DFT results

- theta-alumina: r2SCAN shortest distance from Al to its first shell of neighbours 1.754 Å, longest distance from Al to its first shell of neighbours 1.999 Å
- AlBN2 [Pc]: r2SCAN+rVV10 shortest distance from Al to its first shell of neighbours 1.833 Å, longest distance from Al to its first shell of neighbours 1.944 Å